First-principles data

PBEsol gives Rb$_{2}$AcLaSe$_{4}$ (rubidium actinium lanthanum selenide) (P2/m, No. 10) (on the lattice of K2AcLaSe4) a static dielectric constant κ of 12.